Simulation summary

r2SCAN meta-GGA predicts that an O vacancy with added N near the interface of amorphous SiO2 on amorphous InGaZnO4 (1.3 Å into the amorphous InGaZnO4 from interface 1) (remark: one site in one model; a lower structure may be missing; includes a wider rearrangement of the stack; not checked against measurements) has an energy gain on capture of a free N atom (positive if bound) without change of the charge state +2 of 1.60 eV.